Calculated properties

monoclinic zirconia [No. 14], complex formed by Cl substituting for O and Sc substituting for Zr (ClO–ScZr), charge +1, spin 1/2, on the O site with 3 Zr at a mean 2.09 Å, about C1 symmetry, nucleus: Sc with 6 O at 2.01 to 2.30 Å and 1 Cl at 2.41 Å, part of the defect, 2.3 Å from the atom with the most spin / hybrid DFT (HSE06) (remark: transition-metal guests' couplings missed their lab check; this charge is never the stable one) / principal ⁴⁵Sc hyperfine value (smallest in size) -7.17 MHz / principal ⁴⁵Sc hyperfine value (middle in size) -8.36 MHz / principal ⁴⁵Sc hyperfine value (largest in size) -9.19 MHz / core-polarization part of the isotropic ⁴⁵Sc hyperfine coupling 0.77 MHz
gallium nitride, complex formed by Sc substituting for Ga and a F interstitial (Sc_Ga–Fᵢ), charge 0, spin 1/2, about Cs symmetry, nucleus: Sc with 1 F at 1.94 Å and 4 N at 2.04 to 2.46 Å, part of the defect, 3.12 Å from the atom with the most spin / hybrid DFT (HSE06) (remark: transition-metal guests' couplings missed their lab check; this charge is never the stable one) / principal ⁴⁵Sc hyperfine value (smallest in size) -6.49 MHz / principal ⁴⁵Sc hyperfine value (middle in size) -8.35 MHz / principal ⁴⁵Sc hyperfine value (largest in size) -8.77 MHz / core-polarization part of the isotropic ⁴⁵Sc hyperfine coupling 0.30 MHz